Computed values

the aqueous equilibrium [TiOCl2(OH)2]²⁻ + Cl⁻ + H⁺ ⇌ [TiOCl3(OH)]²⁻ + H2O by DLPNO-CCSD(T)/CBS//B3LYP-D4 plus ωB97M-V/SMD solvation with no outer waters and a literature proton hydration energy (remark: not checked against measurements, and ωB97M-V/SMD's mean absolute error on binding constants is 8.1 log units) => log K value for the reaction at 25 °C 12.8
Si-doped layered hexagonal AlN with charge-compensating cation vacancies (Si on 6.25%, vacancies on 2.08% of cation sites), layers held flat, unstressed, disorder represented by a single Al44Si3N48 quasirandom cell by r2SCAN (remark: not checked against measurements) => a lattice parameter 3.278 Å, lattice constant c 4.143 Å
reaction AlH(Cp)* → AlH* + (Cp)* on Al-terminated RuAl(100) by rev-vdW-DF2 (remark: this method puts whole depositions too far uphill) => surface reaction energy ΔE, each adsorbate in its own cell -0.11 eV
a-InGaZnO4 at a low density of 4.75 g/cm³, O atom (neighbours Ga at 1.80 Å (which has 4 O), Zn at 1.91 Å (4 O), In at 2.10 Å (5 O)), sample 2, generated by quenching, no defect introduced, smeared by 1 eV, energy axis anchored to the peak position measured for ZnO by r2SCAN with half a core hole (remark: not checked against measurements; a learned potential made the glass) => oxygen K-edge photoabsorption cross section at peak 1 of 2 1.04 Mb, O K-edge XAS peak cross-section (peak 2 of 2) 0.54 Mb
gas-phase dissociative ionization e⁻ + GeMe(OH) → Ge(OH) + CH3⁺ + 2 e⁻ by PBE0-D3(BJ)//ωB97X-D3(BJ) (remark: not checked against measurements) => thermodynamic energy threshold E_thr at 0 K 12.71 eV
a-ScAl, structure obtained by quenching the liquid by PBEsol (remark: not fully relaxed; a learned potential made the glass) => closest Al···Al contact 2.52 Å, shortest Al–Sc nearest-neighbor distance 2.66 Å, closest Sc···Sc contact 2.82 Å
tetragonal polymorph of Hf0.5Zr0.5O2 (P42/nmc) with 3.12% of its cation sites taken by Mg and 3.12% by W, unstressed, disorder represented by a single Hf15Zr15MgWO64 quasirandom cell by r2SCAN+rVV10 (remark: not checked against measurements) => shortest pseudocubic lattice parameter 5.060 Å, intermediate pseudocubic lattice constant 5.063 Å, long-axis lattice parameter of the pseudocubic cell 5.200 Å
a-InGaZnO (In:Ga:Zn = 1:2:1), Ga atom (bonded to 4 O; 2.90 Å from the defect) at interstitial H (charge +1; as a hydroxyl; nearest metals In at 2.7 Å, Ga at 2.9 Å, In at 2.9 Å, Ga at 3.2 Å and Ga at 3.3 Å) by r2SCAN (remark: not checked against measurements; a learned potential made the glass; includes a lasting rearrangement of the glass; without the cell's charged background, about 0.2 eV higher per unit of positive charge; with the core hole its sign may differ) => initial-state Ga 1s core-level binding energy shift relative to the Ga average in the defect-free film 0.40 eV, initial-state Ga 1s core-level binding energy shift relative to the same atom in the defect-free structure 0.15 eV